## CaGa2, (10-10) film, about 8 Å thick, with In for the outermost Ga
DFT-PBEsol results
mean distance to the nearest neighbour: 2.901 Å
height between the outermost atoms: 7.327 Å
distance from a replaced site to the nearest atom of the rest of the film: 3.005 Å

## monoclinic AlSe (space group C2/m, #12), isolated sheet, 3 layers thick
r2SCAN+D3(BJ) results
mean distance to the nearest neighbour: 2.448 Å
height between the outermost atoms: 14.40 Å
mean spacing of the layers: 5.617 Å

## monoclinic CdSiO<sub>3</sub> (100) surface (space group C2/m, #12), 20.2 Å thick layer
DFT-PBE results
mean distance to the nearest neighbour: 1.760 Å
distance between the film's outermost nuclei: 19.93 Å
shortest distance between two atoms: 1.608 Å

## ZrTiSe4 (space group P2/m), sheet, 3 layers
PBE+D3(BJ) results
mean distance to the nearest neighbour: 2.586 Å
height between the outermost atoms: 15.17 Å
mean spacing of the layers: 5.975 Å

## CoAl (space group Pmmn), (100) surface, 9.4 Å film
DFT-PBE results
mean distance to the nearest neighbour: 2.429 Å
distance between the film's outermost nuclei: 8.178 Å
shortest distance between two atoms: 2.386 Å

## SnGeSiN<sub>4</sub>, slab cut parallel to the (100) plane, approximately 14 Å thick, indexed in the ordered unit cell, with Pb on the outermost Sn sites
DFT-PBEsol results
mean distance to the nearest neighbour: 1.816 Å
height between the outermost atoms: 12.80 Å
distance from a replaced site to the nearest atom of the rest of the film: 2.128 Å

## 1T-HfS2 (space group P-3m1), sheet, 2 layers
r2SCAN+D3(BJ) results
mean distance to the nearest neighbour: 2.536 Å
height between the outermost atoms: 8.764 Å
mean spacing of the layers: 5.896 Å

## orthorhombic ordered NiGe<sub>0.5</sub>Si<sub>0.5</sub> (110) surface (space group Pmm2, #25), 11.4 Å thick layer
DFT-PBE results
mean distance to the nearest neighbour: 2.354 Å
distance between the film's outermost nuclei: 9.508 Å
shortest distance between two atoms: 2.293 Å

## cubic ScN (110) surface, 6.3 Å thick layer
DFT-PBEsol results
mean distance to the nearest neighbour: 2.069 Å
distance between the film's outermost nuclei: 4.488 Å
shortest distance between two atoms: 2.066 Å

## rhombohedral InAuSe<sub>2</sub> (space group R3m, #160), isolated sheet, 3 layers thick
PBE+D3(BJ) results
mean distance to the nearest neighbour: 2.581 Å
height between the outermost atoms: 17.38 Å
mean spacing of the layers: 6.835 Å

## tetragonal TlCu<sub>2</sub>Se<sub>2</sub> (100) surface (space group I4/mmm, #139), 3.8 Å thick layer
DFT-PBEsol results
mean distance to the nearest neighbour: 2.454 Å
distance between the film's outermost nuclei: 2.678 Å
shortest distance between two atoms: 2.264 Å

## CuPt-ordered Ga<sub>0.5</sub>Al<sub>0.5</sub>As (11-20) surface, 8.1 Å thick layer
DFT-PBE results
mean distance to the nearest neighbour: 2.468 Å
distance between the film's outermost nuclei: 6.625 Å
shortest distance between two atoms: 2.450 Å

## NiPtSi<sub>2</sub>, slab cut parallel to the (010) plane, approximately 12 Å thick, indexed in the ordered unit cell, with Ir on the outermost Pt sites
DFT-PBEsol results
mean distance to the nearest neighbour: 2.297 Å
height between the outermost atoms: 10.26 Å
distance from a replaced site to the nearest atom of the rest of the film: 2.302 Å

## tetragonal AlRu<sub>2</sub>Ta (110) surface (space group P4/mmm, #123), 6.6 Å thick layer
DFT-PBE results
mean distance to the nearest neighbour: 2.613 Å
distance between the film's outermost nuclei: 4.622 Å
shortest distance between two atoms: 2.545 Å

## NbMo (space group Cmmm), (010) surface, 4.6 Å film
DFT-PBE results
mean distance to the nearest neighbour: 2.664 Å
distance between the film's outermost nuclei: 2.297 Å
shortest distance between two atoms: 2.541 Å

## ReFe3 (space group P63/mmc), (0001) surface, 8.1 Å film
DFT-PBE results
mean distance to the nearest neighbour: 2.464 Å
distance between the film's outermost nuclei: 6.098 Å
shortest distance between two atoms: 2.438 Å

## trigonal TiS<sub>2</sub> (space group P-3m1, #164), isolated sheet, 4 layers thick
PBE+D3(BJ) results
mean distance to the nearest neighbour: 2.410 Å
height between the outermost atoms: 19.57 Å
mean spacing of the layers: 5.567 Å

## RhCo2 (space group P-3m1), (11-20) surface, 3.9 Å film
DFT-PBE results
mean distance to the nearest neighbour: 2.385 Å
distance between the film's outermost nuclei: 2.566 Å
shortest distance between two atoms: 2.248 Å

## orthorhombic WTaO<sub>4</sub> (010) surface (space group Cmmm, #65), 10.6 Å thick layer
DFT-r2SCAN results
mean distance to the nearest neighbour: 1.970 Å
distance between the film's outermost nuclei: 9.992 Å
shortest distance between two atoms: 1.872 Å

## tetragonal HfO<sub>2</sub> (100) surface, 14.1 Å thick layer
DFT (LDA) results
mean distance to the nearest neighbour: 2.015 Å
distance between the film's outermost nuclei: 12.92 Å
shortest distance between two atoms: 1.981 Å

## monoclinic ordered In<sub>0.75</sub>Ga<sub>0.25</sub>Se (space group Pm, #6), isolated sheet, 1-layer-thick film
PBE+D3(BJ) results
mean distance to the nearest neighbour: 2.587 Å
height between the outermost atoms: 5.370 Å
lattice constant a: 3.950 Å
lattice constant b: 6.850 Å

## rhombohedral AlBN<sub>2</sub> (11-20) surface (space group R3m, #160), 4.3 Å thick layer
DFT-r2SCAN results
mean distance to the nearest neighbour: 1.570 Å
distance between the film's outermost nuclei: 3.053 Å
shortest distance between two atoms: 1.437 Å

## tetragonal NiCoMn<sub>2</sub> (110) surface (space group P4/mmm, #123), 6.1 Å thick layer
DFT-PBEsol results
mean distance to the nearest neighbour: 2.398 Å
distance between the film's outermost nuclei: 4.085 Å
shortest distance between two atoms: 2.320 Å

## monoclinic NbBiS<sub>2</sub>Se<sub>2</sub> (space group Pm, #6), isolated sheet, 1-layer-thick film
PBE+D3(BJ) results
mean distance to the nearest neighbour: 2.523 Å
height between the outermost atoms: 3.195 Å
lattice constant a: 3.688 Å
lattice constant b: 6.913 Å